Computed values

At the a symmetry test for piezoelectricity level, RbNa₂CrO₄ (P2₁/m) shows a maximum energy harvesting figure of merit e31,f²/ε of 0.0 GPa, a hydrostatic piezoelectric strain constant of 0.0 pC/N, a maximum shear piezoelectric coefficient of 0.0 pC/N and a k²_max (thickness-shear mode) of 0.0 %.